We ran PET-OMAD-S+D3(BJ) (machine-learned potential) on Sb substituting for S (site 4 of 5) in triclinic ordered BaSe0.75S1.25 (P1) (1 in 15) and found that its substitution energy is 1.79 eV.
When C substituting for B in AlB2-type YB2 (1 in 16) is calculated with MACE-MPA-0 (machine-learned potential), the substitution energy is 0.48 eV.
When Sc substituting for Ca in CaMg2 (P63/mmc) (1 in 12) is calculated with PET-MAD-S 1.6 (machine-learned potential), the substitution energy is 0.60 eV.
We ran PET-OMat-S (machine-learned potential) on Cd substituting for Ga (next to 1 As and 3 P) in trigonal Ga3PAsSb (P3m1) (1 in 12) and found that its substitution energy is 0.43 eV.
When Nb substituting for Ti in monoclinic ordered Zr0.5Ti0.5O2 (C2/m) (1 in 6) is calculated with PBE (remark: doubtful: it includes the strain energy of another functional's geometry), the substitution energy is 1.72 eV.
We ran PBEsol on In substituting for Sn (site 3 of 3) in trigonal ordered Sn0.25Si0.25Ge0.5 (P3m1) (1 in 9) and found that its substitution energy is 0.28 eV.
When Mg substituting for In (site 1 of 3) in cubic SnIn7Au4 (P-43m) (1 in 14) is calculated with PBE (remark: doubtful), the substitution energy is -0.52 eV.
When Ga substituting for Ge in A15 Nb3Ge (Pm-3n) (1 in 8) is calculated with PBEsol, the substitution energy is 0.53 eV.
We ran PBE on Sn substituting for Al (next to 3 Rh) in hexagonal Al6RhCo (P-6m2) (1 in 24) and found that its substitution energy is 1.90 eV.
When Br substituting for Te in Ga2TeSe (P-6m2) (1 in 8) is calculated with SevenNet-0+D3(BJ) (machine-learned potential), the substitution energy is -0.85 eV.
When Ge substituting for Ga (site 1 of 2) in InGa2Al3N6 (P3m1) (1 in 6) is calculated with MACE-MPA-0 (machine-learned potential), the substitution energy is 1.19 eV.
We ran PBE on vanadium substituting for Zr (site 2 of 4) in monoclinic Pd3PtZr4Si4 (Pm) (1 in 8) and found that its substitution energy is 1.85 eV.
When As substituting for Te in a sheet of TiSTe (1 in 12) is calculated with PET-MAD-S 1.6 (machine-learned potential), the substitution energy is 0.80 eV.
We ran r²SCAN on B substituting for C (site 2 of 3) in Ta4WC5 (R-3m) (1 in 20) (remark: doubtful: it includes the strain energy of another functional's geometry) and found that its substitution energy is 0.02 eV.
We ran PET-OMat-S (machine-learned potential) on Si substituting for Al in ScAlO3 (R3c) (1 in 8) and found that its substitution energy is 1.93 eV.
We ran PBEsol on Zr substituting for Sc in cubic Ir7Sc4Si6 (Im-3m) (1 in 8) and found that its substitution energy is 0.00 eV.
When Sb substituting for Sn in La2CaSnO6 (R-3) (1 in 4) is calculated with SevenNet-l3i5 (machine-learned potential), the substitution energy is 1.34 eV.
We ran AM05 on In substituting for Au (site 2 of 2) in orthorhombic Sn2Ag3Au3 (Amm2) (1 in 12) (remark: doubtful: it includes the strain energy of another functional's geometry) and found that its substitution energy is 0.28 eV.
We ran PBEsol on Sn substituting for Ge in rhombohedral GeSb2Te4 (R-3m) (1 in 4) and found that its substitution energy is -0.40 eV.
We ran rev-vdW-DF2 on Au substituting for Cd (site 2 of 2) in tetragonal ordered Cd0.5Mg0.25Zn0.25Te (I-4) (1 in 8) (remark: doubtful: it includes the strain energy of another functional's geometry) and found that its substitution energy is 1.51 eV.
We ran LDA on Ag substituting for Ti in rhombohedral ordered Hf0.5Ti0.5C (R-3m) (1 in 7) and found that its substitution energy is 7.05 eV.
We ran vdW-DF-C09 on Cl substituting for Se (next to 3 Ta) in hexagonal MoTaSe4 (P-6m2) (1 in 16) (remark: doubtful: it includes the strain energy of another functional's geometry) and found that its substitution energy is -1.35 eV.
When Ga substituting for Si (site 2 of 2) in monoclinic ordered Ge0.25Si0.75O2 (P2/m) (1 in 12) is calculated with PBE, the substitution energy is 4.01 eV.
When P substituting for C in monoclinic Ti5C2N3 (C2/m) (1 in 6) is calculated with WC (remark: doubtful: it includes the strain energy of another functional's geometry), the substitution energy is 1.84 eV.
When Ag substituting for Zn in cubic ordered Mg0.75Zn0.25S (Pm-3m) (1 in 4) is calculated with WC, the substitution energy is 1.36 eV.
We ran r2SCAN+D3(BJ) on O substituting for F in LiF (Fm-3m) (1 in 27) and found that its substitution energy is 5.02 eV.
When Al substituting for Cd in trigonal ordered Cd0.5Hg0.5Se (P3m1) (1 in 9) is calculated with PBE (remark: doubtful: it includes the strain energy of another functional's geometry), the substitution energy is -0.05 eV.
When Zn substituting for In in tetragonal InTlSe2 (1 in 8) is calculated with r²SCAN, the substitution energy is 0.98 eV.
When Te substituting for As in trigonal Al3P2As (P3m1) (1 in 4) is calculated with PBE+D3(BJ) (remark: doubtful: it includes the strain energy of another functional's geometry), the substitution energy is 1.19 eV.
When Ge substituting for Ga (site 1 of 2) in GaAlN2 (Cm) (1 in 8) is calculated with SevenNet-l3i5 (machine-learned potential), the substitution energy is 1.61 eV.
When Ti substituting for Sc in C15 Al2Sc (Fd-3m) (1 in 8) is calculated with PET-MAD-S 1.6 (machine-learned potential), the substitution energy is 0.68 eV.
When Cl substituting for O in B1 SrO (1 in 16) is calculated with MACE-MPA-0 (machine-learned potential), the substitution energy is 2.02 eV.